Computed values

r2SCAN + spin-orbit coupling + Boltzmann transport with a constant mean free path predicts that Lu3SnC (lutetium tin carbide) (#221) (at the r2SCAN equilibrium geometry) (remark: the same calculation in r2SCAN missed its lab check) has an ordinary weak-field Hall coefficient at 295 K (negative if electron-like) of -6.43 ×10⁻¹⁰ m³/C.
rev-vdW-DF2//r2SCAN+rVV10 predicts that the reaction Si2H6(g) → SiH3* + SiH3* (dissociative adsorption) at the two atoms of one dimer (bare Si and bare Si) on H-terminated Si(001)-(2×1) apart from the reaction site, with one subsurface C atom directly below the reaction site (slab model with a 2.36 nm² lateral cell) (remark: not checked against measurements) has an adsorption energy before reaction (negative if bound) of -0.47 eV and a reaction energy (from the separated reactants to the product) of -2.50 eV.
RPBE ΔSCF on r2SCAN+rVV10 geometries predicts that a C atom (in C8H13Pt; bonded to 3 H and Pt, and to W of the surface) of reacted Pt(MeCp)Me3 (split into C8H13Pt (on W) and CH3 (on W)) on bare W(110) (coverage 0.88 per nm²) (remark: not checked against measurements; other products may be lower) has a core-level C 1s binding-energy shift (relative to C bonded to 3 H and Pt in gaseous Pt(MeCp)Me3, after adding the adsorbate-free surface's work function) of -0.63 eV.
ωB97M-V//ωB97X-D3(BJ) gives gaseous GeMeI (name: iodo(methyl)germanium) a Ge 4p share of the extra electron's orbital in the relaxed anion of 89 %, a I 5p share of the extra electron's orbital in the relaxed anion of 6 % and a root-mean-square radius of the extra electron's orbital in the relaxed anion of 2.0 Å.